DFT results

## monoclinic C6H4ClNO (space group P21, monoclinic), ε_biax = +2% in the (100) plane, all other strains zero
rev-vdW-DF2 results
remark: doubtful
average electron effective mass: 4.26 m₀

## triclinic C20H10N2 (space group P-1, triclinic), at a pressure of 3 GPa
HSE06+D3(BJ) results
average electron effective mass: 2.14 m₀

## triclinic C7H7ClO4 (space group P-1, triclinic)
OFR2 results
remark: doubtful
average electron effective mass: 7.01 m₀

## monoclinic NaMg2AlSeS3 (space group Cm, monoclinic), (010) biaxial strain, ε = -1%
r2SCAN results
average electron effective mass: 0.28 m₀

## orthorhombic PbSnS2 (space group Amm2, orthorhombic)
rVV10 results
average electron effective mass: 0.24 m₀

## rhombohedral BaLa2SnO6 (space group R-3, rhombohedral)
WC results
average electron effective mass: 0.48 m₀

## rhombohedral Mg3Zn4STe6 (space group R3m, rhombohedral)
PBEsol results
average electron effective mass: 0.12 m₀

## rhombohedral CsIrS2 (space group R3m, rhombohedral)
MVS results
average electron effective mass: 0.50 m₀